Calculated properties

Crystal	Symmetry	System	Functional	Remark	Lattice thermal conductivity at 200 K [W/(m K)]	Lattice thermal conductivity at 400 K [W/(m K)]	Lattice thermal conductivity at 600 K [W/(m K)]
diamond cubic Si	Fd-3m, no. 227	interstitial boron atom, 1×10²⁰ cm⁻³ of defects in the -1 charge state, neglecting phonon-carrier scattering	r2SCAN + T-matrix and Boltzmann transport	this method missed its lab check on dopants that give free carriers; rough, as its electronic state depends on the k-points	106	58.4	41.8
diamond-cubic Ge	-	substitutional manganese, defect conc. 1E20/cm³, zero charge, 3 unpaired e⁻	HSE06 (partly with r2SCAN force constants) + T-matrix and Boltzmann transport	the same calculation in r2SCAN missed its lab check; leaves out scattering by the defect's spin or reorientation; from a small supercell, whose images affect the defect strongly	41.1	25.0	18.3
zinc-blende ZnSe	F-43m, no. 216	gallium atom occupying a zinc lattice site, 1×10²⁰ cm⁻³ of defects in the +1 charge state, neglecting phonon-carrier scattering	PBEsol (partly with r2SCAN force constants) + T-matrix and Boltzmann transport	the same calculation in r2SCAN missed its lab check on dopants that give free carriers; the defect's scattering is probably a little low	27.4	12.4	7.56
BN	F-43m	Zr on B's site, neutral, 1 unpaired electron, 1e20 defects/cm³	PBEsol (partly with r2SCAN force constants) + T-matrix and Boltzmann transport	the same calculation in r2SCAN missed its lab check; leaves out scattering by the defect's spin or reorientation; from a small supercell, whose images affect the defect strongly; the force constants are rough; sensitive to a small gap between the defect's levels	298	249	225
zinc-blende GaAs	-	chromium atom occupying a gallium lattice site, defect conc. 1E20/cm³, zero charge, 3 unpaired e⁻	r2SCAN + T-matrix and Boltzmann transport	this method missed its lab check; leaves out scattering by the defect's spin or reorientation; rough, as its electronic state depends on the k-points	22.0	13.9	10.0